With r²SCAN, we obtain for VHgO3(110) in P-1, #2 a surface energy σ of 0.36 J/m^2.